Crystal & Space group & System & Theory & Remark & Result \\
\hline
low-density a-InGaZnO4 model with ρ = 5.24 g·cm⁻³ & - & O atom (bonded to 1 In, 1 Ga and 1 Zn at 1.85 to 2.21 Å), defect-free, melt-quenched sample 6 & r2SCAN & such values missed their lab check; a learned potential made the glass & C_Q (e²qQ/h) of ¹⁷O 4.87 MHz; electric field gradient asymmetry parameter 0.33 \\
α-quartz SiO2 & P3221 & Hf on Si's site next to a vacancy of O, charge +1, spin 1/2, about C1 symmetry, nucleus: O with 2 Si at 1.59 to 1.65 Å, 1.59 Å from the atom with the most spin & HSE06 & this charge is never the stable one & atomic p spin population ρp (PAW sphere) 0.058 electrons \\
Si & - & substitutional Se dopant complexed with the N interstitial, charge +1, atom: N with 3 Si at 1.71 to 1.76 Å, part of the defect & r2SCAN ΔSCF & such values missed their lab check; one k-point can split like atoms by about 0.3 eV & N 1s core-level binding energy shift relative to substitutional N on the Si site in charge state -1 -0.17 eV; N 1s BE shift due to initial-state effects, relative to the N-on-Si defect at q = -1 -0.48 eV; final-state component of the N 1s CLS (vs. N_Si with q = -1) 0.31 eV \\
the reaction RuF5* + AlCl2* → RuF4* + AlCl2F* on Al-terminated RuAl(100) & - & - & harmonic transition-state theory on r2SCAN+rVV10//rev-vdW-DF2 & the same calculation in rev-vdW-DF2 missed its lab check on barriers & log10 k_fwd (s⁻¹ per site, unit coverages) at 200 °C 5.5; log10 k_fwd (s⁻¹ per site, unit coverages) at 300 °C 6.8; log10 k_fwd (s⁻¹ per site, unit coverages) at 400 °C 7.8; common logarithm of the rate constant of the back reaction in s⁻¹ per site, at 300 °C and unit coverages -17.5 \\
gaseous SnHBr & - & name: bromohydridotin & ωB97X-D3(BJ) & - & stockholder (Hirshfeld) charge on Sn 0.36 e; stockholder (Hirshfeld) charge on H -0.13 e; stockholder (Hirshfeld) charge on Br -0.23 e \\
electron-attachment-induced cleavage of vapor-phase TiHCl2 into neutral TiCl2 and the atomic hydrogen anion & - & - & B2GP-PLYP-D3(BJ)//ωB97X-D3(BJ) & not checked against measurements & thermochemical reaction threshold ΔE(0 K) 1.83 eV \\
three-Ga-backed N dangling-bond trap near the Al2O3-on-Al0.25Ga0.75N(0001) interface & - & 1.0 Å into the Al0.25Ga0.75N from interface 2, the N face, (000-1), of Al0.25Ga0.75N against Al2O3, total charge 0, reaction: N-H + H′2 → N-H′ + HH′ & HISS & one path at one site in one model; more than one step, with one saddle converged; not checked against measurements & activation barrier in the forward direction 2.13 eV; reverse barrier 2.13 eV \\
the reaction Rh(CH2CHCH2)* + O* → Rh(CH2CHCH)* + OH* on Rh(211) & - & - & RPBE//rev-vdW-DF2 & this method puts whole depositions too far uphill & ΔE_rxn (species adsorbed separately) -0.10 eV \\
amorphous In-Ga-Zn oxide (In:Ga:Zn = 2:2:1) & - & O atom (bonded to 3 In; 3.75 Å from the defect) at interstitial H (charge -1; as a hydroxyl; nearest metals Zn at 2.6 Å, In at 2.7 Å, In at 2.8 Å, In at 3.0 Å and Ga at 3.2 Å) & r2SCAN & such values missed their lab check; a learned potential made the glass; metals trap two of the electrons, and in HSE06 such forms are almost never as stable as charge +1; includes a lasting rearrangement of the glass & C_Q (e²qQ/h) of ¹⁷O 5.26 MHz; electric field gradient asymmetry parameter 0.41 \\
Ru(C2H5)Cl3* → Ru(C2H4)Cl3* + H* on Ru(0001) & - & - & harmonic transition-state theory on rev-vdW-DF2 & this method missed its lab check on barriers & decadic logarithm of the forward rate coefficient in s⁻¹ at 200 °C 8.1; decadic logarithm of the forward rate coefficient in s⁻¹ at 300 °C 8.9; decadic logarithm of the forward rate coefficient in s⁻¹ at 400 °C 9.5; common logarithm of the rate constant of the back reaction in s⁻¹ per site, at 300 °C and unit coverages 3.8 \\
atomic O adsorbed on GaN(0001), with H on three in four of the top Ga atoms & - & adsorbate density 0.95 nm^-2 & r2SCAN+rVV10 & the slab has an unscreened polarization field; at best metastable, as a reacted form is lower in r2SCAN+rVV10; a bond of the surface opens & surface deformation energy 1.71 eV; adsorbate-slab interaction energy, excluding deformation energies -3.82 eV; ΔEc,nl on adsorption (nonlocal dispersion term) -0.11 eV; adsorption-induced change in zero-point energy 0.08 eV; top harmonic vibrational wavenumber of the adsorbate 803 cm⁻¹ \\
an isolated pair of neutral Sc and I atoms & - & lowest electronic state found, classical scattering by the repulsive part of the potential, by centre-of-mass energy & scalar-relativistic CCSD(T) & not checked against measurements; less sure, as one determinant describes the pair poorly & transport cross section at 3000 eV 0.744 Å² \\
gaseous HfF(NH2) & - & name: amidofluorohafnium & ωB97M-V without VV10//ωB97X-D3(BJ) & not checked against measurements; the spin-orbit correction may lower a closed shell slightly too much & static electronic polarizability (αxx + αyy + αzz)/3 12.3 Å3 \\
the aqueous cleavage of the Hf-O bond of Hf(OH)3-OHf(OH)3 (a cluster model of HfO2) by F⁻ & - & 1 further explicit water, etchant at 1 mol/L, a path on which the metal first binds the new group & LC-ωPBE-D3(BJ)/SMD//B3LYP-D4 & this method missed its lab check; includes the metal's uptake of water; the metal may hold too few waters; with so few waters the separated reactants lie too high, so the etchant seems too reactive; forms with a further bridge, which can be much lower, were left out & Gibbs free energy of the product complex relative to the separated reactants at 25 °C -43.9 kJ/mol \\
amorphous Al2O3 with 7.2 OH/nm² & - & reaction Mo(CO)6 → Mo(CO)5* + CO at a full inhibitor layer of 1,2,4-triazole (bound by triazole + OH* → C2H2N3* + H2O; 2.7 per nm²), 1.11 nm² supercell, gas pressure 10 Pa & transition-state theory on HSE06-D3(BJ)//r2SCAN+rVV10 & not checked against measurements; one patch of a glass that a learned potential made; the slab has a lower form; with estimated vibrations & Ea(from adsorbed state, 250 °C) in the Arrhenius rate law 1.58 eV; base-10 logarithm of the unimolecular rate constant from the adsorbed state in s⁻¹ at 250 °C -3.3; log10 kr (reverse reaction, kr in s⁻¹) at 250 °C 7.9; log10 of the reaction probability at 250 °C -12.5 \\
gaseous WF2(NH2) & - & name: amidodifluorotungsten & binary-encounter-Bethe (BEB) theory on Hartree-Fock orbitals with an ωB97M-V threshold & not checked against measurements; Hartree-Fock's electronic state may differ from DFT's; a ground state's spin is unsure & total EI cross section (8 eV) 0.00750 Å²; total EI cross section (10 eV) 0.265 Å²; total EI cross section (12 eV) 0.701 Å²; total EI cross section (15 eV) 1.49 Å²; total EI cross section (20 eV) 2.90 Å²; total EI cross section (30 eV) 5.56 Å² \\
β-Ga2O3 & C2/m & vacancy of O, charge +1, spin 1/2, on the O site with 3 Ga at a mean 1.91 Å, about Cs symmetry, nucleus: O with 3 Ga at 1.84 to 1.95 Å, 1.84 Å from the atom with the most spin, mean of 2 alike & HSE06 & this charge is never the stable one & ¹⁷O A-tensor eigenvalue of smallest magnitude -36.3 MHz; ¹⁷O principal hyperfine coupling constant (middle by magnitude) -36.9 MHz; largest-magnitude principal value of the ¹⁷O hyperfine tensor -66.0 MHz; core-polarization contribution to the ¹⁷O isotropic hyperfine coupling constant 7.25 MHz \\
Rh5Si3 & Pbam & r2SCAN-optimized geometry with lattice parameters c < a < b & r2SCAN + spin-orbit coupling & - & average Fermi velocity 2.89 ×10⁵ m/s \\
reaction Hhfac* → hfac* + H* on Ir(211) & - & Hhfac: hexafluoroacetylacetone (enol), hfac: hexafluoroacetylacetonate & harmonic transition-state theory on optB88-vdW//rev-vdW-DF2 & the same calculation in rev-vdW-DF2 missed its lab check on barriers & decadic logarithm of the forward rate coefficient in s⁻¹ at 200 °C 6.0; decadic logarithm of the forward rate coefficient in s⁻¹ at 300 °C 7.2; decadic logarithm of the forward rate coefficient in s⁻¹ at 400 °C 8.1; common logarithm of the rate constant of the back reaction in s⁻¹ per site, at 300 °C and unit coverages 2.3; log10 of the fraction of gas-phase collisions with the surface that lead to reaction at 300 °C 0.0 \\
amorphous multicomponent oxide with In, Ga and Zn cations in a mole ratio of 3:1:2 & - & In atom (neighbours O at 2.14, 2.16, 2.17, 2.26 and 2.29 Å; H at 1.88 Å; nearest metal Zn at 3.18 Å; 1.88 Å from the defect) at an O vacancy holding two H (charge 0; as two H on metals; the missing O was bonded to 2 In and 1 Ga; nearest metals Ga at 1.8 Å, In at 2.1 Å, In at 2.4 Å, Ga at 3.4 Å and Zn at 3.5 Å) & r2SCAN & not checked against measurements; a learned potential made the glass; with the core hole its sign may differ & initial-state In 1s core-level binding energy shift relative to the In average in the defect-free film -0.05 eV; initial-state In 1s core-level shift (CLS) from the same atom's binding energy in the pristine structure -0.32 eV \\
OH-covered monoclinic HfO2(-111) (2.3 terminal OH nm⁻², 2.3 bridging OH nm⁻²) & - & band of the O-H stretch of weakly hydrogen-bonded OH bonded to two Hf (one mode per cell) at the reacting site after the step OH* + aniline → NHPh* + H2O, slab model with a cell area of 1.3 nm² & r2SCAN+rVV10 & the product may have lower forms & bond length averaged over the stretching bonds 0.973 Å; Cartesian IFC between the bonded atoms in the bond direction 44.1 eV/Å²; length of the H···N hydrogen bond 2.31 Å \\
β-Si3N4 & P63/m & Hf on Si's site next to Mg on Si's site, charge 0, C1 symmetry, local vibrational mode: the 2nd highest of 4, mostly of atoms other than the defect's Mg & r2SCAN & may lie within the host's longitudinal optical band & fraction of the mode's kinetic energy on one N atom 1.92 Å from the defect Mg atom 0.51; fraction of the mode's kinetic energy on a nearby N atom 0.12; fraction of the mode's kinetic energy on a nearby Si atom 0.08; fraction of the mode's kinetic energy on one N atom 1.93 Å from the defect Mg atom 0.04; fraction of the mode's kinetic energy on one N atom 1.90 Å from the defect Mg atom 0.02 \\
gas-phase electron-impact dissociative ionization e + CH2FO → HCOF⁺ + H + 2e & - & parent molecule: fluoromethoxy radical & ωB97M-V//ωB97X-D3(BJ) & not checked against measurements & thermochemical reaction threshold ΔE(0 K) 12.65 eV \\
organosilicate glass (SiCOH) with CH2 as a quarter of its bridges (modelled as Si32C16O48H32) & - & reaction Si-C + HF → Si-F + H-C of one molecule with one Si-C bond, lowest found in a search over such bonds & rev-vdW-DF2 on r2SCAN+rVV10 geometries & the same calculation in r2SCAN+rVV10 missed its lab check on reaction energies; the glass is a bond-switching model & overall reaction energy from the free gas molecule and guest-free glass to the product (negative if downhill) -1.53 eV \\
the gas-phase dissociative ionization e⁻ + GaCl3(NCMe) → GaCl2(NCMe)⁺ + Cl + 2 e⁻ & - & NCMe: acetonitrile & ωB97M-V//ωB97X-D3(BJ) & not checked against measurements & thermochemical reaction threshold ΔE(0 K) 10.73 eV \\
oxygen interstitial (O_i) in amorphous In-Ga oxide with In:Ga = 3:1 & - & at a site where it rests at charge 0 as a peroxide ion, with O bonded to Ga at 2.03 Å, Ga at 2.03 Å, In at 2.22 Å, and O bonded to In at 2.25 Å, In at 2.29 Å, Fermi level at the conduction band minimum, against ½O2 & HSE06 (relaxed in HSE06) & a learned potential made the glass; not checked against measurements, and a related check on crystals missed; one site in one model & charged-state formation energy (q = 0) 0.94 eV; charged-state formation energy (q = -1) 0.69 eV; charged-state formation energy (q = -2) -0.71 eV \\
zinc-blende SiGe & F-43m & B on Ge's site next to a vacancy of Si, an ordered alloy, net spin 2 μB at charge -1 and 1 μB at charge -2 & DD-r2SCAN & the spin is unsure; the pair isn't bound at some charges & mass-weighted displacement ΔQ between charge states -1 and -2 2.63 amu^½ Å; maximum atomic displacement between charge states -1 and -2 0.14 Å \\
CrB-type CaSi & - & - & r2SCAN + spin-orbit coupling & not checked against measurements & ρ₀λ product along a (constant mean free path approximation) 31.5 ×10⁻¹⁶ Ω m²; ρ₀λ product along b (constant mean free path approximation) 53.4 ×10⁻¹⁶ Ω m²; ρλ along the c axis at constant λ 21.7 ×10⁻¹⁶ Ω m²; (ρ₀λ)_avg, average over transport directions, constant mean free path 31.0 ×10⁻¹⁶ Ω m² \\
interstitial O in amorphous In-Ga-Zn oxide (In:Ga:Zn = 2:1:2) & - & charge -1, with O bonded to Zn at 1.92 Å, In at 2.15 Å, In at 2.53 Å & r2SCAN & a learned potential made the glass & QTAIM charge of that O atom -0.84 e \\
gas-phase dissociative ionization e⁻ + AlH(nBu) → Al(nBu)⁺ + H + 2 e⁻ & - & - & ωB97M-V//ωB97X-D3(BJ) & not checked against measurements & thermochemical reaction threshold ΔE(0 K) 9.07 eV \\
the aqueous conversion of [WO2(H3SiO4)(OH)(H2O)2] (distorted octahedral, singlet, ligand bound by 1 O, protonated at O ×3) to [WO(H3SiO4)(OH)3(H2O)] (octahedral, singlet, ligand bound by 1 O, protonated at O ×3) & - & balanced by liquid water; ligand, in any protonation state: silicate & ωB97M-V/SMD//B3LYP-D4 with no outer waters & not checked against measurements & standard Gibbs energy difference (products − reactants) at 25 °C 14.0 kJ/mol \\
GaAs & - & Ca at the Ga position, net charge -1 per defect, number density 1 x 10^20/cm^3, scattering by free charge carriers excluded & r2SCAN + T-matrix and Boltzmann transport & this method missed its lab check on dopants that give free carriers & average phonon-defect scattering rate at 0.5 THz due to the mass difference only 0.0020 ns⁻¹; average phonon-defect scattering rate at 1 THz due to the mass difference only 0.036 ns⁻¹; average phonon-defect scattering rate at 1.5 THz due to the mass difference only 0.25 ns⁻¹; average phonon-defect scattering rate at 2 THz due to the mass difference only 1.7 ns⁻¹; average phonon-defect scattering rate at 3 THz due to the mass difference only 10 ns⁻¹; average phonon-defect scattering rate at 4 THz due to the mass difference only 1.8 ns⁻¹ \\